## KLiBr$_{2}$ (010) (No. 63), 21.7 Å film
PBEsol results
ionization energy: 6.65 eV

## SrRh2As2 (P21/c), (100) surface, 8.4 Å film
OFR2 results
density of states within about 0.4 eV of the Fermi level: 0.418 states/eV per atom

## Ru$_{6}$Pt (11$\bar{2}$0) (No. 166), 5.4 Å film
PBEsol results
surface energy: 3.10 J/m2

## Ta$_{2}$Mo$_{2}$C$_{3}$ (010) (No. 12), 6.2 Å film
PET-OMat-S (machine-learned potential) results
surface energy: 2.87 J/m2

## Y$_{4}$CSb$_{2}$ (No. 69)
HSE06 results
density of states within about 0.4 eV of the Fermi level: 0.629 states/eV per atom

## Mn2GeI6 (P-31m), neutral Mn-on-I antisite, 27-atom cell
DD-RSH-CAM results
remark: not the ground state; doubtful: the step to a band edge, which was taken from another method's bands, may not hold here
calculated widest gap near the Fermi level: 2.084 eV
calculated gap between filled and empty levels: 2.084 eV

## Pd$_{5}$Se$_{2}$ (001) (No. 15), 13.6 Å film
HSE06 results
remark: doubtful: it includes the strain energy of another functional's geometry
surface energy: 0.78 J/m2

## YPdAuIn (No. 216), neutral palladium vacancy, 32-atom cell
r2SCAN results
mean outward shift of the defect site's first shell of neighbours: 0.002 Å
largest shift of a host atom: 0.057 Å

## CdZn$_{2}$S$_{3}$ (No. 160)
vdW-DF2 results
remark: doubtful: it includes the strain energy of another functional's geometry
energy of formation: -0.84 eV/atom

## Cr$_{3}$GaC (110) (No. 63), 10.9 Å film
BEEF-vdW results
remark: doubtful: it includes the strain energy of another functional's geometry
surface energy: 2.36 J/m2

## Ba$_{2}$PN$_{3}$ (001) (No. 2), 12.5 Å film
HISS+SOC results
calculated band gap: 3.18 eV

## V$_{3}$CuAg (No. 42)
r2SCAN results
calculated band gap: 0.00 eV